r2SCAN run on LuAsO4 [I41/amd] finished: density = 6.91 g/cm³, energy above competing phases = -207 meV/atom, cohesive energy = 5.67 eV/atom
r2SCAN run on Nb3Mo7 [C2/m] finished: density = 9.71 g/cm³, energy above competing phases = 6 meV/atom, cohesive energy = 5.97 eV/atom, states at Fermi level = 0.47 per eV per atom
r2SCAN+rVV10 run on PtRhAs [Fm-3m] finished: density = 12.93 g/cm³, energy above competing phases = 89 meV/atom, cohesive energy = 5.32 eV/atom, states at Fermi level = 0.74 per eV per atom
r2SCAN run on Cu2SbS [P-3m1] finished: density = 6.03 g/cm³, energy above competing phases = 203 meV/atom, cohesive energy = 3.29 eV/atom, states at Fermi level = 0.66 per eV per atom
r2SCAN+rVV10 run on BiLiTe2 [R-3m] finished: density = 6.68 g/cm³, energy above competing phases = 6 meV/atom, cohesive energy = 2.90 eV/atom
r2SCAN run on AlZnPSe [Pmn21] finished: density = 3.90 g/cm³, energy above competing phases = 13 meV/atom, cohesive energy = 3.53 eV/atom
r2SCAN run on Na8GdGa6Ge5O24(CH4)(BH4) [P2] finished: density = 3.21 g/cm³, energy above competing phases = 96 meV/atom, cohesive energy = 4.47 eV/atom
r2SCAN run on AgTa5 [Cmmm] finished: density = 15.58 g/cm³, energy above competing phases = 130 meV/atom, cohesive energy = 6.99 eV/atom, states at Fermi level = 0.81 per eV per atom
r2SCAN+rVV10 run on CsAsSeS5 [Pmn21] finished: density = 3.16 g/cm³, cohesive energy = 3.12 eV/atom
r2SCAN+U run on VMg3O4 [P2/c] finished: density = 4.11 g/cm³, energy above competing phases = 4 meV/atom
r2SCAN run on romarchite (SnO) finished: density = 6.25 g/cm³, energy above competing phases = 41 meV/atom, cohesive energy = 4.41 eV/atom [experiment: density 6.398 g/cm³ (romarchite, X-ray density), cohesive energy 837.1 kJ/mol (standard enthalpy of atomisation at 298 K)]
r2SCAN+U run on WO3 [Cc] finished: density = 5.70 g/cm³, energy above competing phases = 25 meV/atom [experiment: WO3 (P21/c): density 7.16 g/cm³ (crystalline, approximate)]
r2SCAN+rVV10 run on AlK3Te3 [P21/c] finished: density = 3.26 g/cm³, energy above competing phases = -55 meV/atom, cohesive energy = 3.12 eV/atom
r2SCAN run on MoTeO6 [P-1] finished: density = 5.50 g/cm³, energy above competing phases = 12 meV/atom, cohesive energy = 4.61 eV/atom
r2SCAN+rVV10 run on Tl2Zr8Te9 [R3m] finished: density = 7.86 g/cm³, energy above competing phases = 22 meV/atom, cohesive energy = 4.89 eV/atom, states at Fermi level = 0.30 per eV per atom
r2SCANh run on Ir15La16TlO48 [P-1] finished: density = 9.88 g/cm³
r2SCAN run on ordered In1.5Al0.5O3 [Pna21] finished: density = 6.23 g/cm³, energy above competing phases = 67 meV/atom, cohesive energy = 4.93 eV/atom
r2SCAN+rVV10 run on In7Cd6Ag4Li3S20 [I-4] finished: density = 4.45 g/cm³, cohesive energy = 3.41 eV/atom
r2SCAN+rVV10 run on La3Te3S [R3c] finished: density = 6.55 g/cm³, energy above competing phases = 66 meV/atom, cohesive energy = 5.31 eV/atom, states at Fermi level = 0.54 per eV per atom
r2SCAN run on Tl2La3 [P42/mnm] finished: density = 8.16 g/cm³, energy above competing phases = 54 meV/atom, cohesive energy = 3.63 eV/atom, states at Fermi level = 0.75 per eV per atom
r2SCAN run on ordered Hf0.25Zr0.75SnO3 [Pc] finished: density = 6.55 g/cm³, energy above competing phases = 123 meV/atom, cohesive energy = 6.22 eV/atom
r2SCAN+U+rVV10 run on TiSiP2TeO12 [P-1] finished: density = 3.47 g/cm³, energy above competing phases = 62 meV/atom
PBEsol run on ScZr3C3Br2 [P2/m] finished: density = 5.69 g/cm³, energy above competing phases = -4 meV/atom, states at Fermi level = 0.11 per eV per atom
r2SCAN run on ScZr6Pb2C6 [R-3m] finished: density = 7.63 g/cm³, energy above competing phases = 107 meV/atom, cohesive energy = 6.74 eV/atom, states at Fermi level = 0.28 per eV per atom